{"compound": "thortveitite-type Sc2Ge2O7(110)", "space_group": "C2/m", "system": "film thickness 15.4 Å", "method": "r2SCAN+D3(BJ)-ATM", "ionization potential (IP) [eV]": 7.61}
{"compound": "Cd1 Ge1 K2 O4(100)", "space_group": "I-4", "system": "film thickness 11.8 Å", "method": "r2SCAN+D3(BJ)-ATM", "ionization potential (IP) [eV]": 5.89}
{"compound": "Al1 Ga1 In1 P3(110)", "space_group": "Cmc21", "system": "film thickness 7.7 Å", "method": "r2SCAN", "ionization potential (IP) [eV]": 5.76}
{"compound": "arsenopyrite-type FeAsTe(010)", "system": "film thickness 12.1 Å", "method": "HSEsol", "ionization potential (IP) [eV]": 5.77}
{"compound": "Ca1 P1 S3", "system": "neutral P vacancy defect in a sheet, simulation box of 40 atoms", "method": "r2SCAN", "remark": "doubtful", "ionization potential (IP) [eV]": 4.69}
{"compound": "Bi2 Ga1 Sb1 Te6", "space_group": "Pm", "system": "2D sheet, 1L", "method": "rVV10", "ionization potential (IP) [eV]": 5.24}
{"compound": "Br3 Li1 Sn1(010)", "space_group": "P21/m", "system": "film thickness 4.3 Å", "method": "HSE06", "ionization potential (IP) [eV]": 6.86}
{"compound": "Sb6S4Se2Te3", "space_group": "Cm", "system": "sheet, 2 layers", "method": "rVV10", "remark": "doubtful", "ionization potential (IP) [eV]": 4.99}
{"compound": "Hg3Zn2Se2Te3", "space_group": "Cm", "system": "(010) surface, 4.3 Å film", "method": "HSEsol", "ionization potential (IP) [eV]": 5.84}
{"compound": "At2 Pb1", "space_group": "R-3m", "system": "2D sheet, thickness of 2 layers", "method": "TASK", "ionization potential (IP) [eV]": 6.12}
{"compound": "Ca1 H1 P1 Zn1(11-20)", "space_group": "R-3m", "system": "film thickness 6.0 Å", "method": "HSE06", "ionization potential (IP) [eV]": 4.58}
{"compound": "MgPb2S3", "space_group": "Immm", "system": "(100) surface, 7.9 Å film", "method": "HSE06", "ionization potential (IP) [eV]": 5.08}